* strontium vanadium oxide (Sr3VO4) (space group P2/c): PET-OMat-S (machine-learned potential) lowest optical-branch frequency at the BZ center (negative for an imaginary mode) 90.86 1/cm
* BiSSbTe2 (space group Cm): PET-OMAD-S+D3(BJ) (machine-learned potential) lowest optical-branch frequency at the BZ center (negative for an imaginary mode) 37.66 1/cm